Simulation summary

Calculations on LaScAg2O4 [P2/m] (1 + 1 superlattice) with r2SCAN meta-GGA yield a La–neighbour distance averaged over the 6 closest atoms of 2.398 angstrom and a Sc–neighbour distance averaged over the 6 closest atoms of 2.168 angstrom.